Calculated properties

crystal; symmetry; system; method; remark; result; experiment
Sr2Ag; I4/mcm, tetragonal; -; r²SCAN; -; density of states within about 0.2 eV of the Fermi level 0.805 states/eV per atom; -
Sr2Au3Ga6; P-62m; (10-10) surface, 6.8 Å film; HSE06; -; work function 3.3 eV; -
(10-10)-oriented Hf3Rh2NiGa3 surface; P-62m, hexagonal; 6.1 Å film; r²SCAN; doubtful; density of states within about 0.2 eV of the Fermi level 0.836 states/eV per atom; -
L12 Pd3Sn; Pm-3m; (311) surface, 3.6 Å film; PBEsol; -; surface energy 1.7 J/m2; -
Zr2Hf4SeS; Amm2, orthorhombic; -; HSE12; -; "density of states within about 0.4 eV of the Fermi level 0.380 states/eV per atom; energy of mixing from ZrHf2S and ZrHf2Se in the Cmcm structure 2.848 meV/atom"; -
V3Cr5; Cmmm, orthorhombic; Nb_V defect (site 1 of 2), 1 in 12; optB88-vdW; -; density of states within about 0.4 eV of the Fermi level 0.768 states/eV per atom; -
Ta3Al2C; P4132, cubic; Rh_Al defect, 1 in 8; PBEsol0; -; calculated gap between filled and empty levels 0.027 eV; -
Mn2FePt2Ni7; Cmmm, orthorhombic; neutral Va_Pt defect, 24-atom cell; r²SCAN; -; "mean outward shift of the defect site's first shell of neighbours -0.044 Å; largest shift of a host atom 0.104 Å"; -
In3Ga2AlN6; P2, monoclinic; neutral Va_N defect (next to 2 Ga and 2 In), 24-atom cell, from the pure elements; optPBE-vdW; doubtful: it includes the strain energy of another functional's geometry; defect formation energy 2.2 eV; -
AlNbO4; P2/c; (001) surface, 7.3 Å film; HSE06; -; surface energy 1.5 J/m2; -
PdRhRu12; P2/m; -; PBEsol; -; "density of states within about 0.4 eV of the Fermi level 1.074 states/eV per atom; shear modulus (Hill average) 192.8 GPa; Young's modulus (Hill average) 483.1 GPa; highest zone-centre vibration of the computed cell 252.2 cm⁻¹; energy of mixing from PdRu6 and RhRu6 in the R-3m structure 7.543 meV/atom; Poisson's ratio (Hill average) 0.253"; -
In6NSb3As2; Cm, monoclinic; -; r²SCAN; -; mean distance from Sb to its 4 nearest neighbours 2.818 Å; -
Mg2AuAg; P4/mmm, tetragonal; Cu_Mg defect, 1 in 16; HSE06; -; substitution energy 0.8 eV; -
(110)-oriented MgAg8Sn2 surface; C2/m, monoclinic; 11.8 Å film; r2SCAN+rVV10; -; density of states within about 0.2 eV of the Fermi level 0.328 states/eV per atom; -
(10-10)-oriented Mn3Sn surface; P63/mmc, hexagonal; 4.6 Å film; PBEsol+SOC; doubtful; "density of states within about 0.2 eV of the Fermi level 0.822 states/eV per atom; largest spin moment on one atom 2.794 μB; largest orbital moment on one atom, in size 0.023 μB"; -
α-MgCl2; -; 2D form, 2 layers; HSE06+D3; -; calculated band gap 7.4 eV; bulk MgCl2 (R-3m): band gap = 9.2 eV
(100)-oriented AgPb2ClBr4 surface; C2/m, monoclinic; 11.9 Å film; PBEsol; -; surface energy 0.3 J/m2; -
BaMoO4; C2/c; Si substituting for Mo, 1 in 4; PBEsol; -; substitution energy 2.8 eV; -
Mo2VSe5Te; Cm, monoclinic; 2D form, 2 layers; LDA; -; net moment 0.1 μB/atom; -
(001)-oriented NiZnAs surface; P4/nmm, tetragonal; 11.0 Å film; PBEsol; -; calculated band gap 0.0 eV; -
A-type Y2O3; P-3m1; (10-11) surface, 16.6 Å film; r²SCAN; -; ionization energy 1.9 eV; -
HfSnS4; C2/m, monoclinic; Sb_Sn defect, 1 in 6; r2SCAN+D3(BJ); -; substitution energy 0.8 eV; -
Ni3Fe2Pt; P1; -; PBEsol+DMFT; -; calculated band gap 0.0 eV; -
PtCoAl3; P21/m, monoclinic; -; SG4; -; volume 15 Å³/atom; -